[r2SCAN molecular dynamics] reconstructed bare monoclinic HfO2(001) with O then replaced by 2 F at 2.8 per nm², recoil ejection of Hf from the surface, kick along the outward normal to the Hf atom, which has 4 Hf-O and 2 Hf-F bonds to the surface and lies 1.21 Å below the highest atom, 1.06 nm² cell at 0 K, one trajectory after a recoil of 17.24 eV, the departing fragment being the kicked atoms with any ligands that hung on them, less any that have broken away: kinetic energy associated with the fragment's normal velocity at 145.09 fs = 1.04 eV, kinetic energy associated with the fragment's normal velocity at 188.08 fs = 1.30 eV
[r2SCAN molecular dynamics] rearranged form of amorphous InGaZnO4 with OH, then modified (added HF: 5.2 per nm²), recoil ejection of ZnF from the surface, kick along the outward normal to the group ZnF as a whole with ligands that it shared with its neighbours, which has 3 Zn-O, 1 Zn-F and 1 F-Zn bonds to the surface and whose Zn lies 3.80 Å below the highest atom, 1.16 nm² cell at 0 K, one trajectory after a recoil of 10.98 eV, the departing fragment being the kicked atoms with any ligands that hung on them, less any that have broken away (remark: may be off, as the trajectory didn't conserve energy well; a learned potential made the glass): kinetic energy associated with the fragment's normal velocity at 10.3 fs = 10.12 eV, kinetic energy associated with the fragment's normal velocity at 22.3 fs = 8.14 eV, kinetic energy associated with the fragment's normal velocity at 34.3 fs = 6.34 eV, kinetic energy associated with the fragment's normal velocity at 48.05 fs = 4.90 eV, kinetic energy associated with the fragment's normal velocity at 64.29 fs = 3.78 eV, kinetic energy associated with the fragment's normal velocity at 80.79 fs = 3.04 eV